DFT results

Within MS1, the neutral In vacancy (V(In)) (next to 1 P and 3 Sb) in triclinic In2Al4PSb5 in P1 (24 atoms per supercell) is found to have a calculated largest gap near EF of 0.440 eV and a calculated occupied-unoccupied gap of 0.000 eV.

A (001)-oriented surface of orthorhombic KZrF5 in Immm (9.1 Å thick layer) was studied in vdW-DF2 (remark: doubtful: it includes the strain energy of another functional's geometry), where its surface energy per unit area equals 0.21 J/m2.

Within PBEsol, trigonal Co4Pd3 in P3m1 is found to have an electronic density of states near the Fermi level (within about 0.4 eV) of 1.033 states/eV per atom, a spin polarization P close to the Fermi level of -64.22 % and a largest single-site spin moment (m_max) of 1.975 Bohr magnetons.

Within BEEF-vdW, Sb incorporated on the Te sublattice (Sb(Te)) in triclinic TeI4 in P-1 (1 out of 6) (remark: doubtful: it includes the strain energy of another functional's geometry) is found to have an energy of substitution of -0.24 eV.

Within HSE06, a (110)-oriented surface of tetragonal Nb5W3 in P4/mmm (11.4 Å thick layer) is found to have a workfunction of 4.69 eV.

Within r2SCAN, a (11-20)-oriented surface of rhombohedral ordered In0.75Al0.25P in R-3m (9.5 Å thick layer) is found to have a workfunction of 4.94 eV.

The neutral N vacancy (V(N)) in tetragonal Sc5CN4 in I4/m (pure-element reservoirs, 30-atom supercell) was studied in TM (remark: doubtful: it includes the strain energy of another functional's geometry), where its energy of formation equals 2.12 eV.

The neutral Te vacancy (V(Te)) (site 6 of 8) in monoclinic ordered Sn0.5Ge0.5Te in Cm (pure-element reservoirs, 48-atom supercell) was studied in MACE-MPA-0 (machine-learned potential), where its energy of formation equals 1.70 eV.

tetragonal AuCu2Zn in I4/mmm was studied in PET-MAD-S 1.6 (machine-learned potential), where its lowest zone-center optical phonon frequency (negative if imaginary) equals 98.05 cm-1.

Nb incorporated on the Sc sublattice (Nb(Sc)) in cubic ScFe4Ga in F-43m (1 out of 4) was studied in HISS (remark: doubtful), where its net magnetic moment of the simulation cell (spin only) equals 40.81 Bohr magnetons.

Within HSE06, TaWAl6 in Cmmm is found to have a calculated E_gap of 0.00 eV.

Te incorporated on the S sublattice (Te(S)) (next to 2 Hf and 1 Zr) in a sheet of ordered Hf0.75Zr0.25S2 (1 out of 24) was studied in N12-SX, where its valence band maximum below the vacuum level equals 6.67 eV.